DFT results

According to DFT-PBE, Nb3W2Mo in P3m1 (-1.6% uniaxial strain along [11-20]) has a density of states within about 0.2 eV of the Fermi level of 0.642 states/eV per atom, an energy relative to the unstrained cell of 3.018 meV/atom and a uniaxial stress, positive in tension of -3.317 GPa.